{"formula": "Cu3SbS4", "sg": "P-43m", "case": "+2.4% uniaxial strain along [111], other dimensions held", "xc": "DFT (r2SCAN)", "lowest zone-center optical phonon frequency (negative if imaginary) [cm^-1]": 76.10}
{"formula": "GaIn3Se4", "sg": "R3m, #160", "case": "-0.8% uniaxial deformation along [11-20]", "xc": "rVV10", "lowest zone-center optical phonon frequency (negative if imaginary) [cm^-1]": 18.09}
{"formula": "cubic inverse perovskite Sr3GeO", "xc": "hybrid DFT (HSE06)", "lowest zone-center optical phonon frequency (negative if imaginary) [cm^-1]": 73.76}
{"formula": "MnCuGa", "sg": "P63/mmc", "case": "+2.4% biaxial strain in the (11-20) plane", "xc": "DFT (r2SCAN)", "lowest zone-center optical phonon frequency (negative if imaginary) [cm^-1]": 74.18}
{"formula": "GeSi3", "sg": "P2/m, #10", "case": "-1.5% (010) biaxial strain", "xc": "DFT (LDA)", "lowest zone-center optical phonon frequency (negative if imaginary) [cm^-1]": 68.49}
{"formula": "RhCdTlCl6", "sg": "P312, #149", "xc": "PET-OMAD-S (machine-learned potential)", "lowest zone-center optical phonon frequency (negative if imaginary) [cm^-1]": 23.93}
{"formula": "rock-salt TiN", "case": "+1% (111) biaxial strain", "xc": "GFN1-xTB (tight binding)", "lowest zone-center optical phonon frequency (negative if imaginary) [cm^-1]": 275.6}
{"formula": "AlGaPbTe4", "sg": "P4/nbm, #125", "xc": "B3LYP", "lowest zone-center optical phonon frequency (negative if imaginary) [cm^-1]": -35.00}
{"formula": "wolframite-type GaTaO4", "sg": "P2/c", "case": "+0.5% uniaxial strain along [100]", "xc": "DFT (r2SCAN)", "lowest zone-center optical phonon frequency (negative if imaginary) [cm^-1]": 115.9, "direction-averaged optical dielectric constant": 4.625, "orientationally averaged refractive index in the long-wavelength limit": 2.151}
{"formula": "CdAlPSe", "sg": "R3m", "xc": "DFT-PBEsol", "lowest zone-center optical phonon frequency (negative if imaginary) [cm^-1]": 60.02}
{"formula": "MgNbZn2", "sg": "Fm-3m", "xc": "BEEF-vdW", "lowest zone-center optical phonon frequency (negative if imaginary) [cm^-1]": 157.2}
{"formula": "AlIn3As4", "sg": "P3m1, #156", "case": "ε_biax = +1.5% in the (0001) plane, all other strains zero", "xc": "hybrid DFT (HSE06)", "lowest zone-center optical phonon frequency (negative if imaginary) [cm^-1]": 40.02}
{"formula": "SnTa5", "sg": "Cmmm, #65", "xc": "MACE-MPA-0 (machine-learned potential)", "lowest zone-center optical phonon frequency (negative if imaginary) [cm^-1]": 55.39}
{"formula": "AlGa2P2Sb", "sg": "P3m1, #156", "case": "at 3 GPa", "xc": "DFT (r2SCAN)", "lowest zone-center optical phonon frequency (negative if imaginary) [cm^-1]": 50.91, "orientation-averaged phonon thermal conductivity at 300 K [W/(m·K)]": 24.86, "in-plane (⊥ c) lattice thermal conductivity at 300 K [W/(m·K)]": 29.18, "κph ∥ c at 300 K [W/(m·K)]": 16.25, "κl,avg (300 K, no isotope scattering) [W/(m·K)]": 25.42}
{"formula": "ZnCd2BeTe4", "sg": "I-4, #82", "xc": "DFT-PBEsol", "lowest zone-center optical phonon frequency (negative if imaginary) [cm^-1]": 43.63, "direction-averaged optical dielectric constant": 8.649, "orientation-averaged phonon thermal conductivity at 300 K [W/(m·K)]": 5.798, "in-plane (⊥ c) lattice thermal conductivity at 300 K [W/(m·K)]": 6.126, "κph ∥ c at 300 K [W/(m·K)]": 5.141, "κl,avg (300 K, no isotope scattering) [W/(m·K)]": 5.934}
{"formula": "PtSn2SSe5", "sg": "P3m1, #156", "case": "at 6 GPa", "xc": "r²SCAN+rVV10", "lowest zone-center optical phonon frequency (negative if imaginary) [cm^-1]": 36.46}
{"formula": "Zn2HgMg2Se5", "sg": "R3m, #160", "xc": "PET-OMat-S (machine-learned potential)", "lowest zone-center optical phonon frequency (negative if imaginary) [cm^-1]": 20.02, "orientation-averaged phonon thermal conductivity at 300 K [W/(m·K)]": 2.427, "in-plane (⊥ c) lattice thermal conductivity at 300 K [W/(m·K)]": 3.264, "κph ∥ c at 300 K [W/(m·K)]": 0.752, "κl,avg (300 K, no isotope scattering) [W/(m·K)]": 2.503}
{"formula": "cubic spinel In2CdO4", "case": "uniaxial strain ∥ [001]: +1%, transverse dimensions constant", "xc": "DFT (r2SCAN)", "lowest zone-center optical phonon frequency (negative if imaginary) [cm^-1]": 86.86}
{"formula": "FrGe2F5", "sg": "I4/mmm, #139", "xc": "DFT-PBEsol", "lowest zone-center optical phonon frequency (negative if imaginary) [cm^-1]": -291.7, "direction-averaged optical dielectric constant": 3.716, "orientationally averaged refractive index in the long-wavelength limit": 1.928, "double refraction (ne − no)": -0.225}
{"formula": "AuCs2H5", "sg": "I4mm, #107", "xc": "PET-OMAD-S (machine-learned potential)", "lowest zone-center optical phonon frequency (negative if imaginary) [cm^-1]": 48.90}
{"formula": "Cu2SrSiS4", "sg": "I-42m, #121", "case": "ε_biax = +3.6% in the (001) plane, all other strains zero", "xc": "SevenNet-0 (machine-learned potential)", "lowest zone-center optical phonon frequency (negative if imaginary) [cm^-1]": -46.11}
{"formula": "AlCu2Ta", "sg": "Fm-3m, #225", "xc": "EAM (force field)", "lowest zone-center optical phonon frequency (negative if imaginary) [cm^-1]": 165.9}
{"formula": "MgPSe2Br", "sg": "C2/m, #12", "xc": "DFT (r2SCAN)", "lowest zone-center optical phonon frequency (negative if imaginary) [cm^-1]": 41.47, "orientation-averaged phonon thermal conductivity at 300 K [W/(m·K)]": 1.547, "κl,avg (300 K, no isotope scattering) [W/(m·K)]": 1.558}
{"formula": "ZnAg2Sc3", "sg": "P4/mmm, #123", "xc": "DFT (r2SCAN)", "lowest zone-center optical phonon frequency (negative if imaginary) [cm^-1]": 78.76}
{"formula": "Ta2TiBaO8", "sg": "P-3m1, #164", "xc": "hybrid DFT (HSE06)", "lowest zone-center optical phonon frequency (negative if imaginary) [cm^-1]": -27.54}
{"formula": "Co2Mo", "sg": "Cmcm, #63", "xc": "DFT-PBEsol", "lowest zone-center optical phonon frequency (negative if imaginary) [cm^-1]": 126.7}
{"formula": "Sn2PbBa3O9", "sg": "P-3m1, #164", "xc": "DFT (r2SCAN)", "lowest zone-center optical phonon frequency (negative if imaginary) [cm^-1]": 70.99}
{"formula": "NiIr5", "sg": "P4/mmm, #123", "xc": "SevenNet-0 (machine-learned potential)", "lowest zone-center optical phonon frequency (negative if imaginary) [cm^-1]": 45.19}
{"formula": "Ba2As", "sg": "I4/mmm, #139", "xc": "hybrid DFT (HSE06)", "lowest zone-center optical phonon frequency (negative if imaginary) [cm^-1]": -41.35}
{"formula": "TaLaBa2O6", "sg": "R-3, #148", "xc": "vdW-DF2", "lowest zone-center optical phonon frequency (negative if imaginary) [cm^-1]": 35.04}
{"formula": "Y2PtAg", "sg": "Fm-3m", "xc": "WC", "lowest zone-center optical phonon frequency (negative if imaginary) [cm^-1]": 53.00}
{"formula": "Be2PN3", "sg": "Cmc2_1, #36", "xc": "DFT-PBEsol", "lowest zone-center optical phonon frequency (negative if imaginary) [cm^-1]": 315.7, "direction-averaged optical dielectric constant": 4.673, "orientation-averaged phonon thermal conductivity at 300 K [W/(m·K)]": 131.0, "κl,avg (300 K, no isotope scattering) [W/(m·K)]": 131.3, "orientationally averaged refractive index in the long-wavelength limit": 2.162}